Computed values

| Compound | Space group | Theory | Result |
|---|---|---|---|
| Ca2RhIr3Sb4 | P-4m2 | DFT-r2SCAN | μ_0M_s 0.024 T; spin polarization at EF 14 % |
| Eu5Cd2Sb5O | Cmcm | r²SCAN+rVV10 | μ_0M_s 1.09 T; spin polarization at EF 93 % |
| Ac3NiGa2O9 | P-3m1 | r²SCAN+U | μ_0M_s 0.064 T; spin polarization at EF 100 % |
| W3MnB3 | Cmcm | DFT-r2SCAN | μ_0M_s 0.30 T; spin polarization at EF -1 % |
| LaPd4Bi | F-43m | DFT-r2SCAN | μ_0M_s 0.047 T; spin polarization at EF 9 % |
| TiNbMn | Imma | DFT-r2SCAN | μ_0M_s 0.14 T; spin polarization at EF 31 % |
| SrAmVO4 | I4mm | r²SCAN+U | μ_0M_s 1.02 T; spin polarization at EF 100 % |
| Sc6CuAl3 | P21/m | DFT-r2SCAN | μ_0M_s 0.064 T; spin polarization at EF 10 % |
| CrFe2Zn | Cmmm | DFT-r2SCAN | μ_0M_s 1.12 T; spin polarization at EF 4 % |
| Ca3EuMn2O8 | P4mm | r²SCAN+U | μ_0M_s 0.016 T; spin polarization at EF -71 % |
| CrZrO4 | P1 | r²SCAN+U | μ_0M_s 0.35 T |
| Ba6Bi3O | Cmc21 | r²SCAN+rVV10 | μ_0M_s 0.021 T; spin polarization at EF 66 % |